Simulation summary

β-Si3N4(0001) with 6.0 NH2 and 6.0 NH per nm², reaction Ta-N-H* + Si2Cl6 → Ta-N-Si(SiCl3)Cl2* + HCl (next cycle's ligand exchange; following N-H* + TaCl5 → N-TaCl4* + HCl and then N-TaCl4* + NH3 → N-TaCl3(NH2)* + HCl and then N-TaCl3(NH2)* + NH3 → N-TaCl2(NH2)2* + HCl and then N-TaCl2(NH2)2* + NH3 → N-TaCl(NH2)3* + HCl and then N-TaCl(NH2)3* + NH3 → N-Ta(NH2)4* + HCl; the grafted Ta is bonded to one NH of the surface; SiCl3 = trichlorosilyl), 1.50 nm² cell
functional: RPBE//r²SCAN+rVV10
remark: not checked against measurements
reactant adsorption energy (negative if bound): -0.08 eV

silanol-terminated SiO₂(101) in the α-cristobalite structure, α_OH = 4.9 OH/nm² (single silanols only), reaction O-Sb(OEt)2* + H → O-Sb(OEt)* + EtOH (ligand's removal by a hydrogen atom; following O-H* + Sb(OEt)3 → O-Sb(OEt)2* + EtOH; the grafted Sb is bonded to one O of the surface), lateral cell area of 1.63 nm²
functional: ωB97M-V//r²SCAN+rVV10
remark: not checked against measurements
adsorption energy before reaction (negative if bound): 0.04 eV
energy of the separated products relative to the separated reactants: -0.80 eV
reaction energy at the most stable site found, from separated reactants to separated products: -0.88 eV
reaction energy excluding product desorption (separated reactants to adsorbed products): -1.61 eV
E_des of the gaseous product: 0.81 eV

six-coordinate site of α-AlF₃(011̄2), ligand transfer F* + AlCl(CH3)2 → Cl* + AlF(CH3)2, which hands Cl to a top Al atom (originally bonded to 6 F; already with 2 Cl in place of as many F), A = 1.92 nm² per surface cell
functional: HSE06-D3(BJ)//r²SCAN+rVV10
remark: not checked against measurements
adsorption energy before reaction (negative if bound): -2.21 eV

chlorine-passivated germanium (110) surface, reaction BH3(g) + Cl* → BH2* + HCl(g) (exchange with a surface group; the two bonds swap partners) at a surface Ge atom, lateral cell area of 1.36 nm²
functional: HSE06-D3(BJ)//r²SCAN+rVV10
remark: not checked against measurements; includes the strain of a crowded layer
adsorption energy before reaction (negative if bound): -0.16 eV
energy of the separated products relative to the separated reactants: -0.18 eV

bromine-passivated Si(100)-2×1 surface with one bromine atom on each dimer atom, etch step (*Si)2SiBr2 + HCl(g) → (*Si)SiBr2Cl + *SiH (HCl breaking the Si-Si back bond; once the site has reacted with 1 Br2), 1.18 nm² slab model
functional: r²SCAN+rVV10
remark: not checked against measurements; includes the strain of a crowded layer; one ligand starts as a bridge to another atom
reactant adsorption energy (negative if bound): -0.22 eV
reaction energy from separated reactants to product: 0.26 eV
reaction energy E_rxn of product formation at the best site located, referenced to infinitely separated reactants: -0.67 eV

H-terminated Ge(001)-(2×1), reaction SnH4(g) + H* → SnH3* + H2(g) (exchange with a surface group; the two bonds swap partners) at a surface Sn atom next to Ge, lateral cell area of 2.56 nm²
functional: RPBE//r²SCAN+rVV10
remark: not checked against measurements
adsorption energy before reaction (negative if bound): 0.19 eV
energy of the separated products relative to the separated reactants: -0.63 eV
reaction energy excluding product desorption (separated reactants to adsorbed products): -0.59 eV
E_des of the gaseous product: -0.04 eV

clean GaN(101̄0) surface, reaction Ga(CH3)3(g) → Ga(CH3)2* + CH3* (dissociative adsorption; Ga(CH3)2 goes to the N atom and CH3 to the In atom) at two bonded surface atoms (bare In and bare N), lateral cell area of 1.32 nm²
functional: HSE06-D3(BJ)//r²SCAN+rVV10
remark: not checked against measurements
adsorption energy before reaction (negative if bound): -2.06 eV
reaction energy relative to the separated reactants: -3.01 eV

diamond(100)-(2×1) with each dimer atom capped by one H, etch step (*C)2(*CH)CH + H2O(g) → (*C)2CH(OH) + *CH2 (H2O breaking the C-C dimer bond), 1.01 nm² slab model
functional: HSE06-D3(BJ)//r²SCAN+rVV10 with a CCSD(T) cluster correction
remark: not checked against measurements
reactant adsorption energy (negative if bound): -0.11 eV
reaction energy from separated reactants to product: 1.73 eV

MgO(100) clean surface, reaction AlMe3 → AlMe2* + Me* (dissociative adsorption), lateral cell area of 1.41 nm²
functional: rev-vdW-DF2//r²SCAN+rVV10
remark: not checked against measurements
adsorption energy before reaction (negative if bound): -1.66 eV
reaction energy relative to the separated reactants: 0.30 eV

hydroxylated anatase TiO₂(001) bearing 4.7 terminal OH groups per nm², etch step *Ti + *OH + HCl(g) → *Ti-Cl + H2O(g) (HCl turning OH into H2O), A = 1.28 nm² per surface cell
functional: ωB97M-V//r²SCAN+rVV10
remark: not checked against measurements
adsorption energy before reaction (negative if bound): -0.38 eV
ΔE (separated reactants → separated products): 1.16 eV
E(adsorbed products) − E(separated reactants): -0.47 eV

bare Ta(110), reaction BH3 → BH2* + H* (dissociative adsorption), 1.23 nm² cell
functional: rev-vdW-DF2//r²SCAN+rVV10
remark: not checked against measurements
adsorption energy before reaction (negative if bound): -2.78 eV
reaction energy relative to the separated reactants: -3.21 eV
E_rxn at the most stable site found (product vs. separated reactants): -3.40 eV

OH-terminated amorphous InGaZnO₄ (6.9 OH nm⁻²), reaction O-SiMe2(NMe2)* + H2O → O-SiMe2(OH)* + HNMe2 (co-reactant's ligand exchange; following O-H* + SiMe2(NMe2)2 → O-SiMe2(NMe2)* + HNMe2; the grafted Si is bonded to one O of the surface), lateral cell size 1.16 nm²
functional: HSE06-D3(BJ)//r²SCAN+rVV10
remark: not checked against measurements; one patch of a glass that a learned potential made
reactant adsorption energy (negative if bound): -0.65 eV
reaction energy with reactants and products at infinite separation: -0.34 eV
reaction energy from separated reactants to separated products at the most favorable site found: -0.40 eV

hydroxylated β-Ga2O3(010), with 5.8 terminal OH and 5.8 bridging OH per nm², reaction O-H* + In(NMe2)3 → O-In(NMe2)2* + HNMe2 (first ligand exchange), 1.37 nm² cell
functional: rev-vdW-DF2//r²SCAN+rVV10
remark: not checked against measurements; a more strongly bound state lies off this path
adsorption energy before reaction (negative if bound): -1.84 eV

hydroxylated α-phase Al₂O₃(0001) at 15.3 bridging OH per nm², reaction O-TiCl3* + H2O → O-TiCl2(OH)* + HCl (co-reactant's ligand exchange; following O-H* + TiCl4 → O-TiCl3* + HCl; the grafted Ti is bonded to one O and two OH of the surface), lateral cell size 1.37 nm²
functional: RPBE//r²SCAN+rVV10
remark: not checked against measurements
reactant adsorption energy (negative if bound): -0.34 eV
reaction energy with reactants and products at infinite separation: 0.15 eV
energy change on going from infinitely separated reactants to surface-bound products, before any desorb: -0.05 eV
desorption energy E_des of the gaseous product: 0.20 eV

dimerized Si₀.₅Ge₀.₅(100) with OH at the Si end and H at the Ge end of each dimer, on alternating sides of the row, etch step (*GeH)(*Si)2Si(OH) + HCl(g) → (*GeH)(*Si)2SiCl + H2O(g) (HCl replacing OH), Si site, nearest neighbors before the step: O 1.66 Å, Si 2.35 Å, Si 2.36 Å, Ge 2.47 Å, bond broken: 1.66 Å, cell area: 1.22 nm²
functional: rev-vdW-DF2//r²SCAN+rVV10
remark: not checked against measurements; one random arrangement of the alloy
reactant adsorption energy (negative if bound): -0.45 eV
ΔE_rxn with reactants and products at infinite separation: -0.26 eV
final-state energy relative to the separated reactants (products still adsorbed): -0.64 eV
desorption energy of the gas-phase product: 0.38 eV

(100) crystal plane of beta-phase ZrF₄, as a surface, ligand transfer F* + HCOOH → HCOO* + HF, which hands HCOO to a top Zr atom (originally bonded to 6 F), A = 1.54 nm² per surface cell
functional: ωB97M-V//r²SCAN+rVV10
remark: not checked against measurements
adsorption energy before reaction (negative if bound): -1.58 eV
E(adsorbed products) − E(separated reactants): -0.31 eV
reaction energy from the separated reactants to the separated products, in the surface's lowest form found: -0.54 eV

clean ZnS(110) in the B3 (zinc-blende) structure, etch step SF4(g) → F (on 1 Zn) + SF3 (on 1 S and 1 Zn) (SF4 breaking its S-F bond), A = 1.22 nm² per surface cell
functional: HSE06-D3(BJ)//r²SCAN+rVV10
remark: not checked against measurements
adsorption energy before reaction (negative if bound): -0.60 eV
reaction energy from the separated reactants to the product: 0.02 eV

4H-SiC(0001):OH, one OH group per outermost Si, reaction O-H* + InMe3 → O-InMe2* + CH4 (first ligand exchange), lateral cell size 0.98 nm²
functional: r²SCAN+rVV10
remark: not checked against measurements; on the hexagonally stacked one of this polytype's two terraces
reactant adsorption energy (negative if bound): -0.70 eV
reaction energy with reactants and products at infinite separation: -1.72 eV
energy change on going from infinitely separated reactants to surface-bound products, before any desorb: -1.92 eV
desorption energy E_des of the gaseous product: 0.21 eV

clean (001) face of ZrO₂ in the monoclinic phase, etch step Cl2(g) → Cl (on 1 O and 2 Zr) + Cl (on 1 Zr) (Cl2 breaking its Cl-Cl bond), 1.07 nm² slab model
functional: rev-vdW-DF2//r²SCAN+rVV10
remark: not checked against measurements; the surface is metastable, as it has a lower form
reactant adsorption energy (negative if bound): -0.71 eV

clean (111)A surface of GaAs with 2×2 reconstruction, reaction Zn(CH3)2(g) → ZnCH3* + CH3* (dissociative adsorption; ZnCH3 goes to the As atom and CH3 to the Ga atom) at two bonded surface atoms (bare Ga and bare As), lateral cell area of 1.66 nm²
functional: ωB97M-V//r²SCAN+rVV10
remark: not checked against measurements
adsorption energy before reaction (negative if bound): -0.52 eV
reaction energy relative to the separated reactants: -1.59 eV

hydroxylated monoclinic HfO2(-111), with 2.3 terminal OH and 2.3 bridging OH per nm², reaction O-Si(OEt)3* + H2O → O-Si(OH)(OEt)2* + EtOH (co-reactant's ligand exchange; following O-H* + Si(OEt)4 → O-Si(OEt)3* + EtOH; the grafted Si is bonded to two O of the surface), 1.31 nm² cell
functional: ωB97M-V//r²SCAN+rVV10
remark: not checked against measurements
adsorption energy before reaction (negative if bound): -1.37 eV
reaction energy at the most stable site found, from separated reactants to separated products: 0.12 eV

unpassivated monoclinic WO₃(001) surface, reaction H2 → H* + H* (dissociative adsorption), lateral cell area of 1.08 nm²
functional: rev-vdW-DF2//r²SCAN+rVV10
remark: not checked against measurements
adsorption energy before reaction (negative if bound): -0.13 eV
reaction energy relative to the separated reactants: 0.89 eV

clean GaSb(110), reaction NH3(g) → NH2* + H* (dissociative adsorption; NH2 goes to the Ga atom and H to the Sb atom) at two bonded surface atoms (bare Ga and bare Sb), 1.58 nm² cell
functional: rev-vdW-DF2//r²SCAN+rVV10
remark: not checked against measurements
adsorption energy before reaction (negative if bound): -1.02 eV
reaction energy relative to the separated reactants: 0.38 eV